First-principles data

We ran PBEsol on Ti₅Cr₃C₂N₂ (C2) and found that its mean density of states in a window of roughly ±0.4 eV centred on EF is 0.748 states/eV per atom, its spin polarization P close to the Fermi level is 4.51 % and its largest atomic spin magnetic moment is 0.788 μB. We ran r2SCAN+rVV10 on NbMoCo (Cm) (P = 5 GPa) and found that its mean density of states in a window of roughly ±0.4 eV centred on EF is 0.948 states/eV per atom.